First-principles data

Within r2SCAN+rVV10, O₃ on clean monoclinic ZrO₂(1̄11) (non-dissociative adsorption, θ = 0.75 nm⁻²) is found to have a d_min(O_ads-Zr_surf) of 2.25 angstrom, a shortest adsorbate O–surface O bond length of 1.46 angstrom and a largest Δd(O-O) on adsorption of 0.197 angstrom.